DFT results

| Crystal | Symmetry | Case | Theory | Remark | Result |
|---|---|---|---|---|---|
| FeCoPd2P2 | No. 115 | lithium dopant on a palladium site, sublattice concentration 1/8 | HSE06 | - | substitution energy -0.28 eV |
| TaMo3 | No. 129 | - | PBEsol | - | volume 15.8 Å³/atom |
| Ca4Cu3Zn | No. 25 | neutral copper self-interstitial, 32-atom cell, μi = μi(pure element) | PBEsol | - | formation energy 0.77 eV |
| V4Mo | No. 166 | - | r2SCAN | - | density of states within about 0.2 eV of the Fermi level 1.354 states/eV per atom |
| Nb2WCrC2 | No. 99 | - | optB88-vdW | - | density of states within about 0.4 eV of the Fermi level 0.524 states/eV per atom |
| Mn2IrRh2PtGa2 | No. 115 | - | PBEsol | - | lattice constant a 4.254 Å; lattice constant c 6.037 Å; density 12.80 g/cm³; mean distance to the nearest neighbour 2.593 Å; mean distance from Ga to its 14 nearest neighbours 2.781 Å |
| SiS2 (silicon disulfide) | No. 137 | - | MS2 | - | electron effective mass 0.40 m_e |
| Rb5CoTeO2 | No. 123 | neutral vacant rubidium site (13-fold site), periodic cell with 36 atoms | r2SCAN+rVV10 | - | net spin moment of the cell 9 μB; largest spin moment on one atom 1.978 μB |
| MnNi5Zn6 | Immm | - | PBEsol | - | lattice constant a 3.780 Å; lattice constant b 6.597 Å; lattice constant c 11.30 Å; density 8.730 g/cm³; mean distance to the nearest neighbour 2.479 Å; shortest distance between two atoms 2.446 Å |
| K2Ti2O5 (potassium dititanate) | No. 12 | - | RS-DDH | - | calculated widest gap near the Fermi level 6.214 eV; calculated gap between filled and empty levels 6.214 eV |
| CuSiF6 (copper(II) hexafluorosilicate) | No. 2 | - | SevenNet-l3i5 (machine-learned potential) | - | bulk modulus 38 GPa |
| Ca2RhN2 | No. 139 | neutral hydrogen interstitial, 25-atom cell, μi = μi(pure element) | PET-MAD-S 1.6 (machine-learned potential) | - | formation energy -0.15 eV |
| TiRh6Al5 | No. 65 | neutral vacant aluminum site (site 3 of 3), periodic cell with 36 atoms | HISS | - | density of states within about 0.4 eV of the Fermi level 0.189 states/eV per atom |
| Zr3Nb2N5(100) surface | No. 12 | d_slab = 18.4 Å | vdW-DF-C09 | - | density of states within about 0.2 eV of the Fermi level 0.354 states/eV per atom |
| Ba2IrCu | No. 160 | - | r2SCAN+SOC | - | density of states within about 0.4 eV of the Fermi level 0.652 states/eV per atom |
| AmOCl | P4/nmm | (100) surface, 5.9 Å film | HSEsol | doubtful: it includes the strain energy of another functional's geometry | surface energy 0.91 J/m2 |